Computed values

otavite (CdCO3) (space group R-3c), +1.5% biaxial strain in the (0001) plane / rVV10 / electron effective mass m*: 0.52 m0
F6 Li2 Zr1 (space group P-31m), (0001) plane strained biaxially by +1% / SCAN (remark: doubtful) / electron effective mass m*: 4.51 m0
Al1 B2 N3 (space group Fmm2) / rev-vdW-DF2 / electron effective mass m*: 0.50 m0
C2 Ca1 K2 O6 (space group R-3m) / PBEsol+D3 / electron effective mass m*: 1.07 m0
BAl7N8 (space group Cm) / GGA-PBEsol / electron effective mass m*: 0.40 m0
ordered CdS0.8Se0.2 (space group Imm2), -1.2% [001] uniaxial strain / GGA-PBEsol / electron effective mass m*: 0.10 m0
ordered YTa0.5Nb0.5O4 (space group C2), -2.25% biaxial strain in (100), no Poisson relaxation / GGA-PBEsol (remark: doubtful) / electron effective mass m*: 1.95 m0
Ca2 O6 Sn1 Ti1 (space group P4/mmm) / DFT-LDA / electron effective mass m*: 0.61 m0